When one Cl2 molecule in amorphous SiO2 of low density (at one cell's bottleneck, in a ring of 8 Si and 8 O atoms, centred 2.86 Å from the nearest atom of the undisturbed glass, closest contact Cl to O 2.93 Å) is calculated with rev-vdW-DF2 on r²SCAN+rVV10 geometries (remark: not checked against measurements; the glass is a bond-switching model), the barrier to permeation (highest point of the easiest path through the glass, relative to the free gas) is -0.08 eV and the barrier to diffusion (highest point of the easiest path through the glass, relative to the lowest site) is 0.41 eV. When one N2 molecule in OSG network (SiCOH) of composition Si27C18O45H54 with 1.5 silicon atoms per CH3 group (at one cell's bottleneck, centred 1.9 Å from the nearest atom of the undisturbed glass, closest contact N to H 2.29 Å) is calculated with r²SCAN on r²SCAN+rVV10 geometries (remark: not checked against measurements; the glass is a bond-switching model), the barrier to permeation (highest point of the easiest path through the glass, relative to the free gas) is 0.74 eV and the barrier to diffusion (highest point of the easiest path through the glass, relative to the lowest site) is 0.72 eV. When one Ne atom in hydrogenated amorphous SiC with 42 atomic percent hydrogen (simulated as Si40C44H60) (at one cell's bottleneck, in a ring of 11 Si and 11 C atoms, centred 1.62 Å from the nearest atom of the undisturbed glass, closest contact Ne to H 2.01 Å) is calculated with r²SCAN+rVV10 (remark: not checked against measurements; the glass is a bond-switching model), the barrier to permeation (highest point of the easiest path through the glass, relative to the free gas) is 0.86 eV, the barrier to diffusion (highest point of the easiest path through the glass, relative to the lowest site) is 0.99 eV and the zero-point correction to the barrier to permeation is 0.03 eV. We ran r²SCAN on r²SCAN+rVV10 geometries on one CO molecule in silicon oxycarbide (amorphous, 9 at% C, 0 at% H, model formula Si42C10O64) (at one cell's bottleneck, in a ring of 12 Si, 1 C and 11 O atoms, centred 2.84 Å from the nearest atom of the undisturbed glass, closest contact C to O 2.85 Å) (remark: not checked against measurements; the glass is a bond-switching model; for the intact gas, which may also react with the glass) and found that its barrier to permeation (highest point of the easiest path through the glass, relative to the free gas) is 0.05 eV and its barrier to diffusion (highest point of the easiest path through the glass, relative to the lowest site) is 0.15 eV. When one Xe atom in amorphous SiO2 with one OH group to six Si (modelled as Si36O75H6) (at one cell's bottleneck, in a ring of 10 Si and 10 O atoms, centred 1.85 Å from the nearest atom of the undisturbed glass, closest contact Xe to H 2.86 Å) is calculated with r²SCAN on r²SCAN+rVV10 geometries (remark: not checked against measurements; the glass is a bond-switching model), the barrier to permeation (highest point of the easiest path through the glass, relative to the free gas) is 2.96 eV and the barrier to diffusion (highest point of the easiest path through the glass, relative to the lowest site) is 2.69 eV. When one NH3 molecule in phosphosilicate glass (P/Si molar ratio 0.125, simulated as Si32P4O74) is calculated with r²SCAN+rVV10 (remark: not checked against measurements; the glass is a bond-switching model; in some cells a lower path may be missing), the barrier to permeation (highest point of the easiest path through the glass, relative to the free gas, median over 5 cells) is 0.12 eV, the barrier to permeation with zero-point energy (highest point of the easiest path through the glass, relative to the free gas, median over 5 cells) is 0.25 eV, the barrier to diffusion (highest point of the easiest path through the glass, relative to the lowest site, median over 5 cells) is 1.01 eV and the barrier to diffusion with zero-point energy (highest point of the easiest path through the glass, relative to the lowest site, median over 5 cells) is 0.94 eV. We ran rev-vdW-DF2 on r²SCAN+rVV10 geometries on one He atom in amorphous hydrogenated silicon carbonitride (a-SiCN:H) containing 21 at.% hydrogen (Si46N32C26H28 model) (at one cell's bottleneck, in a ring of 9 Si, 4 C and 5 N atoms, centred 1.49 Å from the nearest atom of the undisturbed glass, closest contact He to H 1.72 Å) (remark: not checked against measurements; the glass is a bond-switching model) and found that its barrier to permeation (highest point of the easiest path through the glass, relative to the free gas) is 0.69 eV and its barrier to diffusion (highest point of the easiest path through the glass, relative to the lowest site) is 0.70 eV. We ran PBE0-D3(BJ) on r²SCAN+rVV10 geometries on one Kr atom in amorphous SiBCN with 8 at.% H (Si28B24N54C8H10 model) (remark: not checked against measurements; the glass is a bond-switching model) and found that its barrier to permeation (highest point of the easiest path through the glass, relative to the free gas, median over 5 cells) is 2.03 eV. When one Ne atom in methylated silica glass (SiCOH) with three Si atoms per methyl group (simulation cell Si30C10O55H30) (at one cell's bottleneck, centred 2.1 Å from the nearest atom of the undisturbed glass, closest contact Ne to H 2.25 Å) is calculated with r²SCAN on r²SCAN+rVV10 geometries (remark: not checked against measurements; the glass is a bond-switching model), the barrier to permeation (highest point of the easiest path through the glass, relative to the free gas) is 0.19 eV and the barrier to diffusion (highest point of the easiest path through the glass, relative to the lowest site) is 0.25 eV. We ran r²SCAN+rVV10 on one CO2 molecule in borophosphosilicate glass with three B and two P to 14 Si (modelled as Si28B6P4O75) (at one cell's bottleneck, in a ring of 4 Si, 1 B, 2 P and 7 O atoms, centred 1.7 Å from the nearest atom of the undisturbed glass, closest contact C to O 2.40 Å) (remark: not checked against measurements; the glass is a bond-switching model) and found that its barrier to permeation (highest point of the easiest path through the glass, relative to the free gas) is 1.33 eV, its barrier to diffusion (highest point of the easiest path through the glass, relative to the lowest site) is 1.79 eV and its zero-point correction to the barrier to permeation is 0.05 eV. When one CO molecule in amorphous organosilica (SiCOH) with a quarter of its siloxane linkages replaced by Si-CH2-Si (represented by Si32C16O48H32) (at one cell's bottleneck, in a ring of 8 Si, 2 C and 6 O atoms, centred 1.32 Å from the nearest atom of the undisturbed glass, closest contact O to H 2.35 Å) is calculated with r²SCAN+rVV10 (remark: not checked against measurements; the glass is a bond-switching model; the top is approximate, as no saddle converged), the barrier to permeation (highest point of the easiest path through the glass, relative to the free gas) is 0.48 eV, the barrier to diffusion (highest point of the easiest path through the glass, relative to the lowest site) is 0.77 eV and the zero-point correction to the barrier to permeation is 0.04 eV. We ran rev-vdW-DF2 on r²SCAN+rVV10 geometries on one CH4 molecule in amorphous hydrogenated silicon carbonitride (a-SiCN:H) containing 39 at.% hydrogen (Si36N22C28H54 model) (at one cell's bottleneck, in a ring of 13 Si, 10 C and 3 N atoms, centred 1.67 Å from the nearest atom of the undisturbed glass, closest contact H to H 1.75 Å) (remark: not checked against measurements; the glass is a bond-switching model) and found that its barrier to permeation (highest point of the easiest path through the glass, relative to the free gas) is 0.90 eV and its barrier to diffusion (highest point of the easiest path through the glass, relative to the lowest site) is 1.18 eV. When one H2 molecule in amorphous SiOCN with 11 at.% H (Si40O40N18C10H14 model) (at one cell's bottleneck, in a ring of 11 Si, 5 N and 6 O atoms, centred 1.84 Å from the nearest atom of the undisturbed glass, closest contact H to H 1.86 Å) is calculated with r²SCAN+rVV10 (remark: not checked against measurements; the glass is a bond-switching model; one of the path's saddles is unconfirmed, so the barrier may be too low), the barrier to permeation (highest point of the easiest path through the glass, relative to the free gas) is 0.00 eV, the barrier to diffusion (highest point of the easiest path through the glass, relative to the lowest site) is 0.13 eV and the zero-point correction to the barrier to permeation is 0.09 eV.